Compound	Space group	Theory	Volume [Å³/atom]
BaP3	No. 14	HSE06 hybrid DFT	25.2